1. silver vanadium oxide (Ag₃V₄O₁₂) (space group P1): r2SCAN elastic constant (C11) 212 GPa, elastic constant (C12) 58.3 GPa, elastic constant (C13) 74.7 GPa, elastic constant (C22) 71.4 GPa, elastic constant (C23) 44.3 GPa, elastic constant (C33) 119 GPa
2. Mg-In-Bi compound Mg₄InBi (space group P4/mmm): r2SCAN elastic constant (C11) 81.1 GPa, elastic constant (C12) 16.6 GPa, elastic constant (C13) 23.2 GPa, elastic constant (C33) 74.4 GPa, elastic constant (C44) 29.6 GPa, elastic constant (C66) 24.4 GPa
3. LaMnRhP2 (space group I-4m2): r2SCAN elastic constant (C11) 189 GPa, elastic constant (C12) 64.4 GPa, elastic constant (C13) 81.7 GPa, elastic constant (C33) 104 GPa, elastic constant (C44) 39.3 GPa, elastic constant (C66) 52.1 GPa
4. calcium rhodium aluminum silicide (CaRhAl₄Si₂) (space group P4/mmm): r2SCAN elastic constant (C11) 169 GPa, elastic constant (C12) 58.8 GPa, elastic constant (C13) 62.3 GPa, elastic constant (C33) 182 GPa, elastic constant (C44) 65.4 GPa, elastic constant (C66) 53.5 GPa
5. Mg-Ag-Ga compound Mg₂Ag₃Ga₄ (space group C2/m): r2SCAN (remark: elastically unstable) elastic constant (C46) 10.3 GPa
6. iron platinum phosphide (Fe₃PtP₄) (space group Pm): r2SCAN elastic constant (C11) 411 GPa, elastic constant (C12) 95.5 GPa, elastic constant (C13) 120 GPa, elastic constant (C22) 334 GPa, elastic constant (C23) 140 GPa, elastic constant (C33) 350 GPa
7. Ta-W-Mo compound TaW₃Mo₄ (space group Pmmm): r2SCAN elastic constant (C44) 166 GPa, elastic constant (C55) 115 GPa, elastic constant (C66) 116 GPa
8. EuBO3 (space group P-1): r2SCAN elastic constant (C24) -6.5 GPa, elastic constant (C25) -13.7 GPa, elastic constant (C26) -43.8 GPa, elastic constant (C34) -27.7 GPa, elastic constant (C35) -44.5 GPa, elastic constant (C36) 6.5 GPa
9. MgMoO4 (space group P2/c): r2SCAN elastic constant (C46) -8.2 GPa
10. MgHf3Pd12 (space group P4/mmm): r2SCAN elastic constant (C11) 257 GPa, elastic constant (C12) 138 GPa, elastic constant (C13) 137 GPa, elastic constant (C33) 246 GPa, elastic constant (C44) 101 GPa, elastic constant (C66) 104 GPa
11. Y-123 (Ba₂YCu₃O₇): r2SCAN elastic constant (C11) 239 GPa, elastic constant (C12) 127 GPa, elastic constant (C13) 67.8 GPa, elastic constant (C22) 268 GPa, elastic constant (C23) 65.2 GPa, elastic constant (C33) 163 GPa
12. silver tin phosphide (Ag₃SnP₇) (space group P2₁/m): r2SCAN elastic constant (C46) -11.5 GPa
13. terbium bromide (Tb₆Br₇) (space group C2/m): r2SCAN+rVV10 elastic constant (C11) 49.6 GPa, elastic constant (C12) 18.5 GPa, elastic constant (C13) 23.0 GPa, elastic constant (C22) 65.4 GPa, elastic constant (C23) 18.3 GPa, elastic constant (C33) 52.6 GPa
14. yttrium aluminum germanide (Y₂Al₃Ge) (space group Pmm2): r2SCAN elastic constant (C44) 61.2 GPa, elastic constant (C55) 61.2 GPa, elastic constant (C66) 61.7 GPa
15. Ba-Pd-Bi compound Ba₃Pd₄Bi₂ (space group C2/m): r2SCAN+rVV10 elastic constant (C46) 1.7 GPa
16. α-CdCrO₄: r2SCAN elastic constant (C11) 154 GPa, elastic constant (C12) 43.8 GPa, elastic constant (C13) 65.6 GPa, elastic constant (C22) 67.9 GPa, elastic constant (C23) 29.2 GPa, elastic constant (C33) 87.6 GPa